| Compound | Space group | Theory | Average interband ε₂ between 800 and 2500 nm |
|---|---|---|---|
| orthorhombic TiNiRuZn | Pmmm | DFT-r2SCAN | 34 |
| LiPaPt6 | P4/mmm | DFT-r2SCAN | 28 |
| Ca4Mg3 | R-3 | DFT-r2SCAN | 24 |
| orthorhombic IrZn2 | Pnma | DFT-r2SCAN | 25 |
| tetragonal SrAgGa3 | I-4m2 | DFT-r2SCAN | 20 |
| tetragonal LaCo2GeB | I4mm | DFT-r2SCAN | 30 |
| YNi5Ga7 | Imm2 | DFT-r2SCAN | 49 |
| tetragonal Zr2Pd3Au | P4mm | DFT-r2SCAN | 19 |
| orthorhombic ZrCoB4 | Pbam | DFT-r2SCAN | 37 |
| Y3AgN | Imma | DFT-r2SCAN | 16 |
| orthorhombic YAuAs2 | Cmce | DFT-r2SCAN | 17 |
| rhombohedral USb | R-3m | r²SCAN+rVV10 | 15 |
| orthorhombic La3Zn2Si3 | Cmcm | DFT-r2SCAN | 27 |
| orthorhombic Sr3Ag2Bi3 | Cmcm | r²SCAN+rVV10 | 9.6 |
| orthorhombic Sc3IrC4 | Immm | DFT-r2SCAN | 9.2 |
| tetragonal ordered CaIn0.5Al0.5 | P4/mmm | DFT-r2SCAN | 10 |